First-principles data

At the r2SCAN level, Ir6Cd3AlGa2 (Cmmm) shows a ρ_calc of 15.19 g/cm3, a ⟨d_NN⟩ of 2.638 Å, an a-axis length of 4.285 Å, a length of lattice vector b of 12.85 Å, a c of 6.582 Å and an average distance between Al and its 8 nearest neighbours of 2.580 Å.

According to r2SCAN, CdPbSb2 (I-42d) has a ρ_calc of 6.384 g/cm3, a ⟨d_NN⟩ of 2.852 Å, an a-axis length of 6.637 Å, a c of 13.30 Å and an avg. NN distance at the Pb site (4 neighbors) of 2.925 Å.

At the PBEsol level, Al2Ru5 (R-3m) shows a ρ_calc of 9.731 g/cm3, a ⟨d_NN⟩ of 2.564 Å, an a-axis length of 4.197 Å, a c of 18.77 Å and an average distance from the Ru site to the atoms in its nearest-neighbour shell of 2.733 Å.

At the r2SCAN level, LaZrTaO6 (P-31c) shows a ρ_calc of 6.488 g/cm3, a ⟨d_NN⟩ of 2.056 Å, an a-axis length of 5.419 Å, a c of 10.21 Å and an avg. NN distance at the Zr site (6 neighbors) of 2.095 Å.